DFT results

| Formula | Symmetry | System | Functional | Workfunction [eV] |
|---|---|---|---|---|
| Mn-Fe-Ga compound Mn4Fe2Ga3 | I4/mmm | (109) face | r²SCAN | 4.50 |